First-principles data

r2SCAN+SOC predicts that Y7Sc7Te2Se12 (P1, no. 1) (dopants close together) (remark: doubtful: it includes the strain energy of another functional's geometry) has a pair binding energy (negative = bound) of -0.042 eV.

PET-MAD-S 1.6 (machine-learned potential) gives Ta7MoSi4 (Immm, no. 71) (dopants close together) a pair binding energy (negative = bound) of 0.099 eV.

SOGGA predicts that Mn7VB8 (P-1, no. 2) (middle pair) (remark: doubtful: it includes the strain energy of another functional's geometry) has a pair binding energy (negative = bound) of 0.147 eV.

r²SCAN predicts that Mg2Ag2Ga2Se5I (P1, no. 1) (dopants close together) (remark: doubtful) has a pair binding energy (negative = bound) of -0.785 eV.

PBEsol0 gives Mg7ReP4N12 (P1, no. 1) (dopants close together) (remark: doubtful: it includes the strain energy of another functional's geometry) a pair binding energy (negative = bound) of -1.559 eV.

r2SCAN+rVV10 predicts that Pb4Hf2Ti2SeO11 (P1, no. 1) (far configuration) (remark: doubtful: it includes the strain energy of another functional's geometry) has a pair binding energy (negative = bound) of 0.432 eV.

MACE-MPA-0 (machine-learned potential) predicts that Ta6S11Br (P31m, no. 157) (dopants close together) (remark: doubtful: it includes the strain energy of another functional's geometry) has a pair binding energy (negative = bound) of 0.127 eV.

GGA-PBEsol predicts that CdIn7P4As3Sb (P1, no. 1) (dopants close together) (remark: doubtful: the cells may differ in a second way, such as a distortion that only some of them made, so their differences needn't come from the stated change) has a pair binding energy (negative = bound) of 0.302 eV.